DFT results

r2SCAN meta-GGA run on Pb₄CdS₅ (space group #71), (100) surface plane, 6.1 Å thick film finished: surface energy = 0.67 J/m2
HSE06 hybrid DFT run on Zr₃RuO (space group #63), (110) surface plane, 12.6 Å thick film (remark: doubtful: it includes the strain energy of another functional's geometry) finished: surface energy = 2.01 J/m2
MACE-MPA-0 (machine-learned potential) run on Ba2SnTe3 (space group P-3m1), (11-20) surface, 7.1 Å film finished: surface energy = 0.44 J/m2
BLYP run on RuRh2 (space group P-3m1), (11-20) surface, 6.7 Å film (remark: doubtful: it includes the strain energy of another functional's geometry) finished: surface energy = 1.92 J/m2
DFT (PBEsol) run on V₂CrMn (space group #225), (110) surface plane, 8.1 Å thick film finished: surface energy = 3.39 J/m2
WC run on Ti₃Ge (space group #63), (100) surface plane, 9.0 Å thick film (remark: doubtful: it includes the strain energy of another functional's geometry) finished: surface energy = 2.41 J/m2
DFT-LDA run on SrPbSe₂ (space group #166), (112̄0) surface plane, 4.4 Å thick film (remark: doubtful: it includes the strain energy of another functional's geometry) finished: surface energy = 0.52 J/m2
PET-OMAD-S (machine-learned potential) run on Ag₂GeSTe₂ (space group #36), (010) surface plane, 3.6 Å thick film finished: surface energy = 0.22 J/m2